Computed values

With r2SCAN+rVV10//rev-vdW-DF2, we obtain for an adsorbed layer of CH on Si-terminated NbSi2(10-12) (1.53 nm² surface supercell) (remark: not checked against measurements; the surface itself rearranges; at best metastable in rev-vdW-DF2; a forced packing, past saturation) an adsorbate formation energy averaged over the layer, 11.7 nm⁻², with chemical potentials set by CH4(g) and H2(g) of 1.83 eV.
With optB88-vdW//rev-vdW-DF2, we obtain for an adlayer of CH3CH(CH2)CH3 on Al-terminated Al3Ti(110) (1.4 nm² cell) (remark: not checked against measurements) an adsorbate formation energy averaged over the layer, 0.7 nm⁻², with chemical potentials set by CH4(g) and H2(g) of 2.20 eV, an adsorbate formation energy averaged over the layer, 2.9 nm⁻², with chemical potentials set by CH4(g) and H2(g) of 2.05 eV, an adsorbate formation energy averaged over the layer, 3.6 nm⁻², with chemical potentials set by CH4(g) and H2(g) of 2.05 eV, an adsorbate formation energy averaged over the layer, 4.3 nm⁻², with chemical potentials set by CH4(g) and H2(g) of 2.04 eV, an adsorbate formation energy averaged over the layer, 5.0 nm⁻², with chemical potentials set by CH4(g) and H2(g) of 2.33 eV and an adsorbate formation energy averaged over the layer, 5.7 nm⁻², with chemical potentials set by CH4(g) and H2(g) of 2.66 eV.